Relaxed structures from a DFT study of As on Te's site next to a vacancy of Te in CdTe (F-43m)

They can include metastable forms, forms that only their symmetry keeps from distorting, and reference structures, such as a clean host or a free molecule. Many lattices were held, and may come from another functional. Learned potentials proposed many of the starting structures, and made any amorphous part.

A supercell with the defect (1 As, 108 Cd and 106 Te atoms, charge +1), relaxed in r2SCAN:
215
Lattice="0 0 19.6721 0 19.6724 0 -19.6724 0 0" pbc="T T T"
Cd -19.67 0 0.019
Cd -13.128 0.007 0.012
Cd -6.572 0.02 0.029
Cd -16.395 3.28 0.003
Cd -9.84 3.283 0
Cd -3.269 3.282 0.014
Cd -19.668 6.556 0.006
Cd -13.118 6.559 0.002
Cd -6.562 6.567 0.011
Cd -16.393 9.834 0.002
Cd -9.84 9.835 0.002
Cd -3.265 9.828 0.014
Cd -19.666 13.112 0.002
Cd -13.117 13.111 0.002
Cd -6.557 13.111 0.013
Cd -16.387 16.385 0.013
Cd -9.839 16.391 0.013
Cd -3.25 16.38 0.035
Te -18.031 1.644 1.643
Te -11.475 1.643 1.638
Te -4.912 1.645 1.644
Te -14.754 4.919 1.639
Te -8.2 4.919 1.638
Te -1.628 4.913 1.648
Te -18.031 8.197 1.64
Te -11.476 8.196 1.639
Te -4.913 8.193 1.642
Te -14.753 11.474 1.639
Te -8.2 11.474 1.642
Te -1.635 11.48 1.642
Te -11.475 14.749 1.642
Te -4.915 14.747 1.643
Te -18.033 14.75 1.639
Te -14.758 18.036 1.643
Te -8.198 18.029 1.646
Te -1.629 18.033 1.655
Cd -16.403 -0.001 3.287
Cd -9.838 0.006 3.274
Cd -3.26 0.022 3.291
Cd -13.119 3.281 3.28
Cd -6.557 3.285 3.274
Cd -0.005 3.262 3.301
Cd -16.395 6.556 3.28
Cd -9.84 6.558 3.278
Cd -3.267 6.558 3.277
Cd -19.666 9.84 3.281
Cd -13.117 9.834 3.277
Cd -6.56 9.828 3.272
Cd -16.394 13.111 3.279
Cd -9.837 13.113 3.282
Cd -3.259 13.128 3.289
Cd -19.66 16.383 3.301
Cd -13.128 16.386 3.271
Cd -6.553 16.388 3.278
Te -14.758 1.645 4.916
Te -8.194 1.641 4.917
Te -1.611 1.61 4.949
Te -18.032 4.916 4.916
Te -11.475 4.917 4.919
Te -4.919 4.923 4.91
Te -14.755 8.198 4.917
Te -8.198 8.197 4.917
Te -1.632 8.195 4.918
Te -18.037 11.481 4.922
Te -11.475 11.474 4.917
Te -4.902 11.458 4.898
Te -14.754 14.75 4.918
Te -8.192 14.754 4.924
Te -1.657 14.777 4.936
Te -18.034 18.039 4.919
Te -11.494 18.045 4.901
Te -4.895 18.017 4.901
Cd -6.498 0.011 6.493
Cd -3.271 3.279 6.518
Cd -6.554 6.56 6.548
Cd -19.664 13.149 6.548
Cd -6.532 13.089 6.521
Cd -16.416 16.382 6.545
Cd -9.871 16.4 6.514
Cd -13.135 0 6.554
Cd -16.416 3.262 6.562
Cd -9.835 3.28 6.551
Cd -19.67 6.548 6.555
Cd -13.121 6.556 6.553
Cd -16.396 9.84 6.551
Cd -9.836 9.839 6.552
Cd -3.263 9.838 6.555
Cd -13.117 13.112 6.551
Cd -3.137 16.573 6.619
Cd -0.099 19.503 6.656
Te -4.842 14.744 8.131
Te -18.063 1.611 8.168
Te -11.48 1.642 8.19
Te -4.918 1.643 8.201
Te -14.763 4.914 8.186
Te -8.195 4.918 8.193
Te -1.636 4.901 8.194
Te -18.033 8.195 8.19
Te -11.476 8.199 8.19
Te -4.913 8.197 8.186
Te -14.756 11.48 8.193
Te -8.19 11.487 8.19
Te -1.633 11.489 8.191
Te -18.051 14.777 8.214
Te -11.469 14.757 8.194
Te -14.77 18.033 8.186
As -1.598 17.979 8.155
Te -8.217 18.083 8.155
Cd -2.783 0.207 9.342
Cd -6.944 15.972 9.406
Cd -0.062 16.573 9.695
Cd -16.405 0.023 9.817
Cd -19.634 3.279 9.829
Cd -13.129 3.283 9.826
Cd -6.515 3.333 9.827
Cd -16.393 6.558 9.825
Cd -9.84 6.564 9.825
Cd -3.252 6.571 9.81
Cd -19.67 9.838 9.82
Cd -13.129 9.829 9.822
Cd -6.57 9.817 9.813
Cd -16.405 13.129 9.815
Cd -9.877 13.073 9.831
Cd -13.15 16.381 9.807
Cd -9.901 19.651 9.84
Cd -3.294 13.08 9.85
Te -8.232 1.68 11.422
Te -1.574 14.744 11.399
Te -14.759 1.645 11.47
Te -1.644 1.643 11.476
Te -18.025 4.923 11.477
Te -11.495 4.937 11.46
Te -4.917 4.962 11.474
Te -14.757 8.194 11.471
Te -8.203 8.198 11.472
Te -1.628 8.197 11.47
Te -4.911 11.435 11.469
Te -18.013 11.458 11.46
Te -11.493 11.459 11.483
Te -14.757 14.748 11.473
Te -8.226 14.722 11.515
Te -18.015 18.017 11.452
Te -11.523 18.033 11.471
Cd -19.608 0.01 13.055
Cd -13.145 0.02 13.128
Cd -16.389 3.285 13.115
Cd -9.88 3.323 13.109
Cd -3.27 3.333 13.072
Cd -19.663 6.56 13.111
Cd -13.127 6.567 13.12
Cd -6.571 6.58 13.128
Cd -16.387 9.828 13.118
Cd -9.843 9.829 13.116
Cd -3.256 9.817 13.127
Cd -6.539 13.044 13.096
Cd -19.636 13.089 13.089
Cd -13.128 13.112 13.114
Cd -16.393 16.388 13.109
Cd -9.908 16.408 13.093
Cd -6.966 0.418 13.522
Cd -2.85 15.971 13.501
Te -1.633 11.487 14.747
Te -18.039 14.753 14.75
Te -18.032 1.64 14.752
Te -11.469 1.639 14.752
Te -4.865 1.679 14.788
Te -14.753 4.918 14.757
Te -8.195 4.912 14.753
Te -1.636 4.918 14.752
Te -18.032 8.196 14.756
Te -11.476 8.195 14.758
Te -4.915 8.198 14.761
Te -14.756 11.474 14.757
Te -8.199 11.472 14.757
Te -4.957 14.721 14.785
Te -11.479 14.751 14.756
Te -14.76 18.03 14.755
Te -8.229 17.987 14.787
Te -1.598 18.082 14.774
Cd -16.39 0.005 16.394
Cd -9.88 -0.001 16.437
Cd -19.667 3.28 16.392
Cd -13.116 3.283 16.397
Cd -6.551 3.322 16.436
Cd -16.394 6.558 16.397
Cd -9.84 6.556 16.397
Cd -3.268 6.564 16.397
Cd -19.668 9.839 16.394
Cd -13.118 9.836 16.397
Cd -6.56 9.829 16.4
Cd -16.398 13.113 16.394
Cd -9.84 13.112 16.397
Cd -3.273 13.072 16.435
Cd -19.63 16.399 16.427
Cd -13.128 16.391 16.396
Cd -6.536 16.407 16.466
Cd -3.284 19.65 16.457
Te -14.753 1.643 18.032
Te -8.194 1.639 18.027
Te -1.633 1.641 18.036
Te -18.034 4.917 18.032
Te -11.476 4.918 18.033
Te -14.754 8.196 18.033
Te -8.2 8.195 18.033
Te -1.632 8.198 18.034
Te -18.032 11.474 18.032
Te -11.474 11.476 18.031
Te -14.756 14.749 18.033
Te -8.199 14.75 18.037
Te -1.637 14.757 18.027
Te -4.902 4.936 18.052
Te -4.926 11.458 18.051
Te -18.017 18.044 18.05
Te -11.493 18.021 18.051
Te -4.913 18.033 18.081
